Computed values

crystal	case	theory	remark	¹⁷O quadrupolar coupling constant C_Q [MHz]
amorphous InGaZnO4	O atom (bonded to 1 Ga and 2 Zn; 2.54 Å from the defect) at interstitial H (charge -1; as H on metal; nearest metals Zn at 1.7 Å, Zn at 1.7 Å, Ga at 2.2 Å, In at 2.8 Å and In at 3.0 Å)	LAK on r2SCAN geometries	such values missed their lab check; a learned potential made the glass; usually not the lowest form at this charge	3.96